Computed values

Formula & Case & Method & Remark & Result \\
\hline
SiHMe3 adsorbed on α-quartz SiO2(0001) with 9.7 geminal silanols per nm² & coverage 0.70 per nm², intact & HSE06-D3//r2SCAN+rVV10 & the same calculation in r2SCAN+rVV10 missed its lab check & adsorption energy E$_{ads}$ (negative = exothermic) -0.41 eV \\
O$_2$ on a free-standing MoS$_2$ monolayer & coverage 0.72 per nm², intact & RPBE-D3//r2SCAN+rVV10 & not checked against measurements & adsorption energy E$_{ads}$ (negative = exothermic) -0.09 eV \\
C$_2$H$_4$ adsorbed on RhSi(011) (MnP type, b < a < c setting) with Si termination & - & RPBE//rev-vdW-DF2 & the same calculation in rev-vdW-DF2 missed its lab check & E$_{ads}$ (negative if bound) -0.53 eV; formation energy (reference species: CH$_4$(g), H$_2$(g)) 1.90 eV \\
Hf(MeCp)2Me(OMe) adsorbed on TiN(111), with a full layer of NH in the places of the next N & coverage 0.68 per nm², intact & rev-vdW-DF2 & not checked against measurements; an idealized termination & adsorption energy E$_{ads}$ (negative = exothermic) -0.72 eV \\